Simulation summary

A (001) film of ThGe₂ (≈10-Å-thick layer) was studied in PBEsol, where its average DOS within approximately ±0.2 eV of the Fermi level equals 0.577 states/eV per atom.
The (001) surface of WGe2 (space group I4/mmm) (4.1 Å film) was studied in PBE, where its average DOS within approximately ±0.2 eV of the Fermi level equals 1.242 states/eV per atom.
Within r²SCAN, HfTiCSi (010) (space group Pmc2₁) (14.4 Å slab) is found to have an average DOS within approximately ±0.2 eV of the Fermi level of 0.397 states/eV per atom.
Within PBEsol, tetragonal MoO₂ (remark: doubtful) is found to have an average DOS within approximately ±0.2 eV of the Fermi level of 0.425 states/eV per atom and a spin polarisation of the electronic states near the Fermi level of 43.03 %.
Within PBE, RuTiO₄ (010) (space group Cmmm) (10.0 Å slab) is found to have an average DOS within approximately ±0.2 eV of the Fermi level of 0.479 states/eV per atom, a spin polarisation of the electronic states near the Fermi level of -21.15 % and a maximum atom-resolved spin moment of 0.846 μ_B.
Ta₃Ge₅Si (space group C2) was studied in PBEsol, where its average DOS within approximately ±0.2 eV of the Fermi level equals 0.367 states/eV per atom.
Ni₃In₂Bi₂ (001) (space group C2/m) (5.1 Å slab) was studied in r²SCAN, where its average DOS within approximately ±0.2 eV of the Fermi level equals 0.525 states/eV per atom.
Within LDA, NbWO4 (space group Cmmm) is found to have an average DOS within approximately ±0.2 eV of the Fermi level of 0.495 states/eV per atom.
L12 PdNi₃ (111) (space group Pm3̄m) (8.4 Å slab) was studied in PBE, where its average DOS within approximately ±0.2 eV of the Fermi level equals 1.812 states/eV per atom, its spin polarisation of the electronic states near the Fermi level equals -81.85 % and its maximum atom-resolved spin moment equals 0.729 μ_B.
A sheet of NbWMo2S8 (space group Cm) (1 layer) was studied in rev-vdW-DF2, where its average DOS within approximately ±0.2 eV of the Fermi level equals 0.288 states/eV per atom.
WTiC₂ (space group R3̄m) was studied in PBE, where its average DOS within approximately ±0.2 eV of the Fermi level equals 0.325 states/eV per atom and its Fermi velocity averaged over the Fermi surface equals 5.794 10⁵ m/s.
The (111) surface of Sn (space group Fm-3m) (5.6 Å film) was studied in PBE, where its average DOS within approximately ±0.2 eV of the Fermi level equals 0.408 states/eV per atom.
Within r²SCAN, TaNbN₂ (100) (space group Imm2) (7.4 Å slab) is found to have an average DOS within approximately ±0.2 eV of the Fermi level of 0.448 states/eV per atom.
WMo₃N₂ (space group Imm2) was studied in RPBE, where its average DOS within approximately ±0.2 eV of the Fermi level equals 0.541 states/eV per atom.
Within PBE, MoGeSi (110) (space group I4mm) (9.2 Å slab) is found to have an average DOS within approximately ±0.2 eV of the Fermi level of 0.546 states/eV per atom.
Within LDA, 2H-LaBr₂ is found to have an average DOS within approximately ±0.2 eV of the Fermi level of 1.463 states/eV per atom.
FeCo₂ (0001) (space group P3̄m1) (12.3 Å slab) was studied in PBE, where its average DOS within approximately ±0.2 eV of the Fermi level equals 1.273 states/eV per atom, its spin polarisation of the electronic states near the Fermi level equals -71.85 % and its maximum atom-resolved spin moment equals 2.493 μ_B.
Within r2SCAN+rVV10, alpha-W (111) (16.4 Å slab) is found to have an average DOS within approximately ±0.2 eV of the Fermi level of 0.454 states/eV per atom.
Within PBEsol, α-ZrSi (space group Pnma) is found to have an average DOS within approximately ±0.2 eV of the Fermi level of 0.259 states/eV per atom.
HfTiS₂Se₂ (space group P2/m) was studied in PBE+D3(BJ), where its average DOS within approximately ±0.2 eV of the Fermi level equals 0.150 states/eV per atom, its Hill shear modulus equals 28.47 GPa and its Hill-averaged Young's modulus equals 68.60 GPa.
BaFeCoAs₂ (100) (space group I4̄m2) (3.9 Å slab) was studied in PBE (remark: doubtful), where its average DOS within approximately ±0.2 eV of the Fermi level equals 1.682 states/eV per atom.
Within PBEsol, Hf₂Ti₂NbN₅ (010) (space group Imm2) (8.8 Å slab) (remark: doubtful) is found to have an average DOS within approximately ±0.2 eV of the Fermi level of 0.368 states/eV per atom.
Within PBEsol, a (10-10) film of AuCdSn2 (about 12 Å thick (on the ordered crystal's own axes), with Sb for the outermost Sn) (remark: doubtful) is found to have an average DOS within approximately ±0.2 eV of the Fermi level of 0.433 states/eV per atom.
fcc Co (001) (8.7 Å slab) was studied in revPBE, where its average DOS within approximately ±0.2 eV of the Fermi level equals 1.121 states/eV per atom, its spin polarisation of the electronic states near the Fermi level equals -75.39 % and its maximum atom-resolved spin moment equals 1.855 μ_B.